Simulation summary

In4AlSb5 [R3m] by PET-OMAD-S (machine-learned potential) -> B0 42 GPa
Fe3S3Tl [P6_3/m] by PET-OMat-S (machine-learned potential) -> B0 11 GPa
LaO3Sc [C2/c] by MACE-MPA-0 (machine-learned potential) -> B0 140 GPa
In2GaAl2Sb5 [Cm] by PET-OMAD-S (machine-learned potential) -> B0 46 GPa
Al2NP [P3m1] by PET-OMat-S (machine-learned potential) -> B0 114 GPa
CN2Zr3 [C2/m], C2/m configuration, 44% heteroatomic pairs by SevenNet-l3i5 (machine-learned potential) -> B0 233 GPa
NbMoS4 [Cm] by rev-vdW-DF2 -> B0 57 GPa
Mo6PtAl [P-4m2] by SevenNet-0 (machine-learned potential) -> B0 251 GPa